Computed values

Q: What does harmonic transition-state theory on rev-vdW-DF2 give for the reaction SiH4* → SiH3* + H* on Ru(0001) precovered with 3.1 Me-amd per nm² (1.59 nm² cell, Me-amd: N,N'-dimethylacetamidinate) (remark: this method missed its lab check on clean surfaces' barriers)?
A: The log10 of the site-normalized backward rate constant in s⁻¹ at unit coverages, 300 °C is 7.0.

Q: What does LAK on r²SCAN geometries give for an O atom (bonded to 4 In; 3.60 Å from the defect) at an O vacancy holding one H (charge -1; as H on metal; the missing O was bonded to 3 In; nearest metals In at 2.1 Å, In at 2.2 Å, In at 2.3 Å, Zn at 3.1 Å and Zn at 3.2 Å) in amorphous indium zinc oxide with an atomic In:Zn ratio of 1:1 (remark: such values missed their lab check; a learned potential made the glass; it may ionize in a larger cell; metals trap two of the electrons, and in HSE06 such forms are almost never as stable as charge +1)?
A: The ¹⁷O quadrupolar coupling constant C_Q is 2.28 MHz.